compound & space group & method & mean atomic volume [Å³/atom] \\
\hline
orthorhombic Y₃O₄Br & Cmcm, orthorhombic & HSE & 17.2 \\
monoclinic CrMnSi₂P₄ & Pc, monoclinic & r²SCAN & 19.7 \\
tetragonal Sc₂MnFeC₂ & P4̄2m, tetragonal & r²SCAN & 13.8 \\
cubic LiLuPtGe & F4̄3m, cubic & GGA-PBE & 16.9 \\